isolated neutral P–Mn atom pair, lowest state found, head-on (180° c.m. scattering), c.m. energies by scalar-relativistic CCSD(T) (remark: not checked against measurements; a point of its curve is missing) => turning-point distance for a collision energy of 30 eV 1.162 Å
isolated neutral Ca–V atom pair, lowest state found, head-on (180° c.m. scattering), c.m. energies by scalar-relativistic CCSD(T) (remark: not checked against measurements; less sure, as one determinant describes the pair poorly) => turning-point distance for a collision energy of 1 eV 2.223 Å, turning-point distance for a collision energy of 3 eV 1.824 Å
isolated neutral Os–Ir atom pair, lowest state found, head-on (180° c.m. scattering), c.m. energies by scalar-relativistic MP2 (remark: not checked against measurements; lacks spin-orbit coupling, which matters here) => turning-point distance for a collision energy of 30 eV 1.428 Å, turning-point distance for a collision energy of 100 eV 1.216 Å
isolated neutral Hf–Hg atom pair, lowest state found, head-on (180° c.m. scattering), c.m. energies by scalar-relativistic ωB97M-V (remark: not checked against measurements; lacks spin-orbit coupling, which matters here) => turning-point distance for a collision energy of 1 eV 2.348 Å, turning-point distance for a collision energy of 3 eV 2.130 Å, turning-point distance for a collision energy of 10 eV 1.842 Å, turning-point distance for a collision energy of 30 eV 1.559 Å, turning-point distance for a collision energy of 100 eV 1.258 Å, turning-point distance for a collision energy of 300 eV 1.010 Å